Computed values

Task: estimate the BLYP result for Ta3SiC4 in P-43m (remark: doubtful: it includes the strain energy of another functional's geometry).
Answer: mixing energy relative to SiC and TaC in the F-43m structure 255.9 meV/atom